Calculated properties

Crystal & Symmetry & System & Method & Remark & Result \\
\hline
FeRuRh10 & C2/m & - & DFT (PBEsol) & not the ground state & DOS within ~0.4 eV of E$_{F}$ 1.227 states/eV per atom; degree of spin polarisation around E$_{F}$ 9.70 %; G$_{VRH}$ 165.1 GPa; E$_{VRH}$ 414.9 GPa; highest Γ-point phonon frequency of the simulation cell 257.1 cm⁻¹; largest local spin magnetic moment μ$_{spin}$ 2.839 Bohr magnetons \\
ZrMoN2 & P312 & - & DFT (PBEsol) & - & DOS within ~0.4 eV of E$_{F}$ 0.317 states/eV per atom; G$_{VRH}$ 168.0 GPa; E$_{VRH}$ 426.0 GPa; stiffness matrix element C11 445.2 GPa; stiffness matrix element C12 234.6 GPa; stiffness matrix element C13 177.0 GPa \\
purple plague (AuAl$_{2}$) & Fm$\bar{3}$m, #225 & - & optB88-vdW & - & DOS within ~0.4 eV of E$_{F}$ 0.337 states/eV per atom \\
Y$_{2}$Co$_{3}$RuP$_{4}$ & C222, #21 & - & HSE06 hybrid DFT & - & DOS within ~0.4 eV of E$_{F}$ 0.248 states/eV per atom; degree of spin polarisation around E$_{F}$ 20.20 %; highest Γ-point phonon frequency of the simulation cell 432.1 cm⁻¹; largest local spin magnetic moment μ$_{spin}$ 1.106 Bohr magnetons; mixing energy relative to YCo$_{2}$P$_{2}$ and YRu$_{2}$P$_{2}$ in the I4/mmm structure 37.57 meV per atom \\
Nb4S3Se5 & P3m1 & - & r2SCAN+D3(BJ) & - & DOS within ~0.4 eV of E$_{F}$ 0.703 states/eV per atom \\
Y$_{3}$Ga$_{5}$O$_{4}$ & C2, #5 & - & HSE06 hybrid DFT & - & DOS within ~0.4 eV of E$_{F}$ 0.229 states/eV per atom \\
Ga$_{2}$NAs & Pmc2$_{1}$, #26 & - & DFT (PBEsol) & - & DOS within ~0.4 eV of E$_{F}$ 0.064 states/eV per atom \\
Y4Ti4SiGe3 & I4mm & - & DFT (PBEsol) & - & DOS within ~0.4 eV of E$_{F}$ 1.069 states/eV per atom; G$_{VRH}$ 49.69 GPa; E$_{VRH}$ 126.9 GPa; highest Γ-point phonon frequency of the simulation cell 300.1 cm⁻¹; mixing energy relative to YTiGe and YTiSi in the P4/nmm structure -0.189 meV per atom; ν$_{H}$ 0.277 \\
TlSe-type In$_{0.5}$Ga$_{0.5}$Se & - & - & HSE06 hybrid DFT & - & DOS within ~0.4 eV of E$_{F}$ 0.109 states/eV per atom \\
ordered Ta$_{0.25}$Nb$_{0.75}$VAl & Pmm2, #25 & - & DFT (PBEsol) & - & DOS within ~0.4 eV of E$_{F}$ 0.871 states/eV per atom \\
Sc$_{2}$HfIr$_{3}$ & P2/m, #10 & - & rev-vdW-DF2 & - & DOS within ~0.4 eV of E$_{F}$ 0.431 states/eV per atom \\
ordered Y$_{3}$Al$_{0.5}$Ga$_{0.5}$N & Fm$\bar{3}$m, #225 & - & HSE12+SOC & - & DOS within ~0.4 eV of E$_{F}$ 0.321 states/eV per atom \\
CoNi$_{2}$Cu$_{3}$Zn$_{3}$Al$_{3}$ & Cmm2, #35 & - & r2SCAN+rVV10 & - & DOS within ~0.4 eV of E$_{F}$ 0.422 states/eV per atom; mixing energy relative to NiCuZnAl and CoCuZnAl in the P4mm structure 14.69 meV per atom \\
ordered SrMg$_{0.5}$Zn$_{0.5}$ & Cmmm, #65 & - & r2SCAN meta-GGA & - & DOS within ~0.4 eV of E$_{F}$ 0.758 states/eV per atom \\
HfTi$_{2}$V$_{6}$Mn$_{3}$ & Immm, #71 & under biaxial strain of -1.2% in the (001) plane & r2SCAN+rVV10+SOC & - & DOS within ~0.4 eV of E$_{F}$ 0.976 states/eV per atom \\
CdSiAsN & I2$_{1}$2$_{1}$2$_{1}$, #24 & - & DFT-LDA & - & DOS within ~0.4 eV of E$_{F}$ 0.086 states/eV per atom \\